Simulation summary

r2SCAN+rVV10 run on clean Ta(110), W atom (in ClW; bonded to Cl, and to 4 Ta of the surface) of reacted WCl5 (split into ClW (on Ta) and 4 × Cl (on Ta)), areal coverage of 0.81 per square nanometer (remark: other products may be lower) finished: W-Cl bond distance = 2.28 Å, minimum W–Ta bond distance to the substrate = 2.52 Å, longest W–Ta bond length to the surface = 2.72 Å, z − z(top heavy atom of the adsorbate-free surface) = 1.6 Å